First-principles data

an O vacancy near the interface of SiO2 on GaN(1-100), 0.7 Å into the amorphous SiO2 from interface 1, total charge 0, reaction: the O vacancy + H2 → 2 H on its cations | r2SCAN + transition-state theory with a kT/h prefactor (remark: one path at one site in one model; an end point may not be fully relaxed; more than one step, with one saddle converged; not checked against measurements) | log10 kf (kf in s⁻¹, ZPE-corrected) at 125 °C: -8.3 | log10 kf (kf in s⁻¹, ZPE-corrected) at 400 °C: 0.6